PBE0-D3(BJ)//ωB97X-D3(BJ) predicts that the gas-phase dissociative electron attachment e⁻ + ZnMe2(NCMe) → ZnMe(NCMe)⁻ (as loosely held pieces) + CH3 (NCMe: acetonitrile) (remark: not checked against measurements) has a minimum energy thermochemically required for the reaction at 0 K of 2.00 eV.